Simulation summary

CsTlTeSe4 [Cm] by r2SCAN => average Cs-site bond length (10 nearest neighbors) 3.725 angstrom